DFT results

Task: estimate the DFT (r2SCAN) result for Hf11TiN16 (space group Pm) (remark: doubtful: the cell and its end members may not have kept one structure).
Answer: energy of mixing from Hf3N4 and Ti3N4 in the Pnma structure 3.413 meV/atom

Task: estimate the hybrid DFT (HSE06) result for Ti11HfN16 (space group Pm, No. 6) (remark: doubtful: the cell and its end members may not have kept one structure).
Answer: energy of mixing from Hf3N4 and Ti3N4 in the Pnma structure 8.263 meV/atom

Task: estimate the DFT-LDA result for Ti5Hf7N16 (space group Pm, No. 6) (remark: doubtful: it includes the strain energy of another functional's geometry).
Answer: energy of mixing from Hf3N4 and Ti3N4 in the Pnma structure 23.99 meV/atom